DFT results

Formula  Symmetry  Case  Theory  Volume [Å³/atom]
GdRuB2  Pnma  -  r²SCAN  12.6
NbLi₂NaO₄  P3₁21  -  HSE06  12.6
GaZrIr₂  P6₃/mmc  -  PBE  17.1
HfOI  Pmmn  -  r2SCAN+rVV10  23.1
NaTl2BiF6  Fm-3m  -  r2SCAN+rVV10  17.5
Ir₂ThLi  Fm-3m  spin-restricted  r²SCAN  18.4
MgInGaTe4  R3m  -  r2SCAN+rVV10  32.4
KScS₂O₈  R-3m  -  PBE0  16.4